Simulation summary

formula  space group  case  method  remark  result  measured
(001)-oriented orthorhombic ordered VTa₀.₅Nb₀.₅O₄ surface  #71  10.0 Å film  PBEsol  -  E_surf 0.6 J m-2  -
(101̄1)-oriented rhombohedral La₄ZnAl₂ surface  #166  4.5 Å film  HSE06  -  mean density of states in a window of roughly ±0.2 eV centred on EF 1.111 states/eV per atom  -
rhombohedral Pt₂Ag₃  #166  Cd_Ag center (next to 6 Ag and 6 Pt), 1 in 21  PBEsol  -  mean density of states in a window of roughly ±0.4 eV centred on EF 0.387 states/eV per atom  -
orthorhombic Sc₃Se₂  #62  In_Sc center (site 2 of 3), 1 in 24  PBEsol  -  substitution energy E_sub 1.6 eV  -
monoclinic Mg₃Zn₈Al  #8  Al_Zn⁰ center (site 2 of 4), 36-atom cell  r²SCAN  -  mean density of states in a window of roughly ±0.4 eV centred on EF 0.272 states/eV per atom  -
monoclinic In₂B₂Sb₃As  #8  -  r2SCAN+rVV10  -  mean density of states in a window of roughly ±0.4 eV centred on EF 0.166 states/eV per atom  -
Ni9Ge2As  P4/mmm  -  optB88-vdW  doubtful: the average over energy may be far from the value at the Fermi level itself, and can even change the other way  mean density of states in a window of roughly ±0.4 eV centred on EF 0.641 states/eV per atom  -
rhombohedral ScTi₃Co₆Ni₂  #160  -  PBEsol  -  magnetization M 0.2 Bohr magnetons per atom  -
MgIn6Sn2  P-3m1  -  PBEsol  -  ΔEf 0.0 eV atom⁻¹  -
monoclinic ordered In₀.₅Al₀.₂₅Ga₀.₂₅Se  #6  -  PBEsol  doubtful  electron band mass 0.24 m₀  -
(112̄0)-oriented AlB2-type chromium diboride surface  -  5.9 Å film  r2SCAN+rVV10  -  vacuum work function 5.6 eV  CrB2 (P6/mmm): work function 3.36 eV (thermionic constant term, thermionic emission)
tau-Co₂₀Al₃B₆  -  Se_B center, 1 in 6  r²SCAN  -  substitution energy E_sub 2.2 eV  -
orthorhombic vanadium monoselenide  #63  Pt_V center, 1 in 16  HSE06  doubtful  theoretical widest DOS gap near the Fermi level EF 0.806 eV; theoretical gap between the highest occupied and lowest unoccupied levels 0.806 eV; total magnetic moment per cell 5 μ_B; max. atomic spin moment ms 2.598 μ_B  -
monoclinic Ba₂Mg₃Si₄  #12  Al_Mg center (site 2 of 3), 16.7% Al  HSE06  -  mean density of states in a window of roughly ±0.4 eV centred on EF 0.258 states/eV per atom  -
orthorhombic TaMoS₄  #51  2D form, 2 layers  rVV10  -  mean density of states in a window of roughly ±0.2 eV centred on EF 0.499 states/eV per atom  -
Rh3Ni2CuAl6  C2/m  (001) surface, 18.7 Å film  HLE17  -  vacuum work function 5.3 eV  -
rhombohedral LaAgAl₄Ge₂  #166  -  LDA  -  theoretical energy band gap 0.0 eV  -
cubic lutetium fluoride  #221  Fᵢ⁰ center, 32-atom cell  r²SCAN  -  total magnetic moment per cell 1 μ_B; max. atomic spin moment ms 0.483 μ_B  -
hexagonal Sc₃NiGa₃Ge₂  #189  -  PBEsol+DMFT  -  largest paramagnetic-state d-shell local moment at long times 0.082 μ_B; largest equal-time local magnetic moment of any d shell 1.001 μ_B; quasi-particle mass in units of the bare band mass 1.063  -
triclinic AgHg₂I₅  #1  Iᵢ⁰ center, 32-atom cell, from the pure elements  optB88-vdW  doubtful: it includes the strain energy of another functional's geometry  formation energy -0.8 eV  -
monoclinic AgAuCd₄Ga₂O₈  #5  -  PBEsol  -  theoretical energy band gap 0.0 eV  -
tetragonal CdInAlSe₄  #82  P_Se center, 1 in 20  GAM  -  total magnetic moment per cell 0.999 μ_B; max. atomic spin moment ms 0.380 μ_B  -
orthorhombic IrRh  #59  V_Ir⁰ center, 32-atom cell, Ir-rich  MACE-MPA-0 (machine-learned potential)  -  formation energy 2.0 eV  -
Ta5W4Ru  P4/mmm  (110) surface, 9.0 Å film  r2SCAN+SOC  -  vacuum work function 4.8 eV  -